DFT results

Mg4Ag5In [P4/mmm] | DFT (r2SCAN) | calculated band gap 0.00 eV
scandium aluminum oxide ScAlO3 [R-3] | hybrid DFT (HSE06) | calculated least direct gap 6.47 eV